Q: What does r²SCAN give for orthorhombic SrPt₂In₃ (Cmcm)?
A: The ε2 at 3 eV excluding the intraband (Drude) term is 11 and the ε2 at 5 eV excluding the intraband (Drude) term is 6.0.

Task: estimate the r²SCAN result for Ti2GaSi (Amm2).
Answer: ε2 at 3 eV excluding the intraband (Drude) term 13 and ε2 at 5 eV excluding the intraband (Drude) term 9.4

Task: estimate the r²SCAN result for tetragonal CuGaAl₄ (I4₁/amd).
Answer: ε2 at 0.5 eV excluding the intraband (Drude) term 23, ε2 at 0.75 eV excluding the intraband (Drude) term 29, ε2 at 1 eV excluding the intraband (Drude) term 12, ε2 at 1.25 eV excluding the intraband (Drude) term 15, ε2 at 1.5 eV excluding the intraband (Drude) term 20 and ε2 at 2 eV excluding the intraband (Drude) term 22

Task: estimate the r²SCAN result for monoclinic Mg₈Ga₂Sn (C2/m).
Answer: ε2 at 0.5 eV excluding the intraband (Drude) term 40, ε2 at 0.75 eV excluding the intraband (Drude) term 33, ε2 at 1 eV excluding the intraband (Drude) term 38, ε2 at 1.25 eV excluding the intraband (Drude) term 45, ε2 at 1.5 eV excluding the intraband (Drude) term 50 and ε2 at 2 eV excluding the intraband (Drude) term 37

Q: What does r²SCAN give for cubic MgPdCuGe (F4̄3m)?
A: The ε2 at 3 eV excluding the intraband (Drude) term is 15 and the ε2 at 5 eV excluding the intraband (Drude) term is 7.3.

Q: What does r²SCAN give for orthorhombic Fe₃RhPd₂ (Cmmm)?
A: The ε2 at 3 eV excluding the intraband (Drude) term is 16 and the ε2 at 5 eV excluding the intraband (Drude) term is 6.4.

Q: What does r²SCAN give for tetragonal Pd₇Ga₂Sn (I4/mmm)?
A: The ε2 at 0.5 eV excluding the intraband (Drude) term is 103, the ε2 at 0.75 eV excluding the intraband (Drude) term is 50, the ε2 at 1 eV excluding the intraband (Drude) term is 50, the ε2 at 1.25 eV excluding the intraband (Drude) term is 37, the ε2 at 1.5 eV excluding the intraband (Drude) term is 27 and the ε2 at 2 eV excluding the intraband (Drude) term is 17.

Task: estimate the r²SCAN result for cubic IrPdAl₂ (Fm3̄m).
Answer: ε2 at 0.5 eV excluding the intraband (Drude) term 29, ε2 at 0.75 eV excluding the intraband (Drude) term 30, ε2 at 1 eV excluding the intraband (Drude) term 12, ε2 at 1.25 eV excluding the intraband (Drude) term 7.6, ε2 at 1.5 eV excluding the intraband (Drude) term 7.2 and ε2 at 2 eV excluding the intraband (Drude) term 6.2